DFT results

[r2SCAN+U] orthorhombic CuFe2O8Sr3 [Pmm2, orthorhombic]: total magnetic moment per atom = 0.00 μB/atom
[r2SCAN+rVV10] InSbTe4 [C2/m], (310) surface: work function Φ = 4.94 eV
[r²SCAN] rhombohedral Al2S6Zn3 [R3, rhombohedral]: κph,a (300 K, r2SCAN BTE) = 11.55 W/(m·K), component of the lattice thermal conductivity tensor along b at room temperature (DFT-r2SCAN, BTE) = 11.55 W/(m·K), κL along c at room temperature (r2SCAN-BTE) = 10.70 W/(m·K), thermal-conductivity-weighted median phonon mean free path at room temperature from r2SCAN BTE calculations = 232.7 nm, direction-averaged phonon thermal conductivity of the isotopically pure crystal at room temperature from the Boltzmann transport equation with r2SCAN = 11.51 W/(m·K), four-phonon (4ph) share of scattering among the phonons responsible for heat transport at room temperature from the Peierls–Boltzmann equation in r2SCAN = 8.4 %
[vdW-DF3-opt2] hexagonal ClNPr2 [P6_3/mmc, hexagonal]: mass density = 6.65 g cm⁻³, decomposition energy (negative if stable) = -56 meV/atom, electronic DOS g(EF) = 0.23 per eV per atom